Computed values

gaseous SiHClI2⁺, doublet, rearranged, cation of: chlorodiiodosilane
functional: ωB97X-D3(BJ)
Si Hirshfeld charge: 0.35 e
H Hirshfeld charge: 0.00 e
Cl Hirshfeld charge: 0.03 e
Hirshfeld partial charge on each iodine atom: 0.31 e
Hirshfeld spin on Si: 0.01
Hirshfeld spin on H: 0.00

an O vacancy near the interface of amorphous HfO2 on amorphous InGaZn4O7, 0.2 Å into the amorphous HfO2 from interface 1, at a site bonded to 2 Hf + 1 Zn, Fermi level at the VBM of amorphous InGaZn4O7, against O2 molecules
functional: HSE06
remark: one site in one model; the defect moves or rebonds away from this site; a lower structure may be missing; not checked against measurements
defect formation energy in charge state +2: -3.38 eV